Simulation summary

4H-ZnS (space group P6₃mc), +1.2% biaxial strain in the (0001) plane by SevenNet-0 (machine-learned potential) -> energy relative to the unstrained cell 2.493 meV/atom, mean in-plane stress, positive in tension 1.618 GPa
Si₂GeSn (space group P-4m2), +0.8% uniaxial strain along [110] by GFN1-xTB (tight binding) -> energy relative to the unstrained cell 0.290 meV/atom, uniaxial stress, positive in tension 0.508 GPa
Al2ScInN4 (space group P2/m), +2.4% uniaxial strain along [001], other dimensions held by GGA-PBEsol -> energy relative to the unstrained cell 7.942 meV/atom, uniaxial stress, positive in tension 10.55 GPa
In₄PAs₃ (space group P-43m), +0.8% uniaxial strain along [111] by r²SCAN -> energy relative to the unstrained cell 0.537 meV/atom, uniaxial stress, positive in tension 0.795 GPa
zinc-blende GaAs, +2% biaxial strain in the (110) plane by GGA-PBE (remark: doubtful: it includes the strain energy of another functional's geometry) -> energy relative to the unstrained cell -4.060 meV/atom
AuSn₂ (space group I4/mmm), -2.4% biaxial strain in the (001) plane by GGA-PBE -> energy relative to the unstrained cell 7.312 meV/atom, mean in-plane stress, positive in tension -1.964 GPa
CsI (space group Fm-3m), +3% biaxial strain in the (111) plane, other dimensions held by PET-MAD-S 1.6+D3(BJ) (machine-learned potential) -> energy relative to the unstrained cell 5.876 meV/atom, mean in-plane stress, positive in tension 0.519 GPa
B1 BaTe, +1.2% uniaxial strain along [001] by GGA-PBEsol -> energy relative to the unstrained cell 1.273 meV/atom, uniaxial stress, positive in tension 0.850 GPa
B2 NiAl (space group Pm-3m), +1% biaxial strain in the (001) plane by MACE-MPA-0 (machine-learned potential) -> energy relative to the unstrained cell 1.202 meV/atom, mean in-plane stress, positive in tension 1.619 GPa
LaLuO₃ (space group C2/m), +1% uniaxial strain along [100] by GGA-PBEsol -> energy relative to the unstrained cell 0.414 meV/atom, uniaxial stress, positive in tension 1.052 GPa
rutile SnO2 (space group P42/mnm), +2% biaxial strain in the (001) plane by PBE+D3(BJ) -> energy relative to the unstrained cell 8.348 meV/atom, mean in-plane stress, positive in tension 5.307 GPa
PdAg₃Au₂Sn₂ (space group Pm), -0.5% biaxial strain in the (010) plane by PET-OMat-S (machine-learned potential) -> energy relative to the unstrained cell 0.300 meV/atom, mean in-plane stress, positive in tension -0.523 GPa
Mg₃SeTe₂ (space group P3m1), +0.5% biaxial strain in the (0001) plane by GGA-PBEsol -> energy relative to the unstrained cell 0.306 meV/atom, mean in-plane stress, positive in tension 0.331 GPa
Sn₃Ge₄SeTe₆ (space group Cm), -2% biaxial strain in the (001) plane by r²SCAN -> energy relative to the unstrained cell 3.747 meV/atom, mean in-plane stress, positive in tension -0.943 GPa
TiNb₂CN₂ (space group I4mm), +6.75% shear strain between [001] and [100] by PET-OMat-S (machine-learned potential) -> energy relative to the unstrained cell 17.16 meV/atom, shear stress 7.501 GPa
CdZnTe₂ (space group R3m), +2.4% shear strain between [1-100] and [0001] by GGA-PBE -> energy relative to the unstrained cell 0.845 meV/atom, shear stress 0.342 GPa